Simulation summary

- CrFeSi in F-43m, (110) surface, 13.1 Å film: MS2 work function 4.61 eV
- Rh2Pt in I4/mmm, (001) surface, 11.5 Å film: r2SCAN meta-GGA work function 5.20 eV
- LuLaO2(11-20) surface in R-3m, #166, 6.7 Å film: WC work function 1.85 eV
- ScHf5C6(010) surface in C2/m, #12, 9.8 Å film: optB88-vdW work function 3.62 eV
- TiCr3Te8 in R-3m, #166, two-dimensional crystal, 2 layers: TM (remark: doubtful) work function 5.16 eV
- Y2NiZn(110) surface in P4/mmm, #123, 9.7 Å film: DFT (PBEsol) work function 3.29 eV
- Sc3Zn4Si2(10-10) surface in P-62m, #189, 11.1 Å film: SOGGA work function 3.34 eV
- InSn2Te4(110) surface in I-42d, #122, 11.1 Å film: MS-PBEl (remark: doubtful) work function 4.46 eV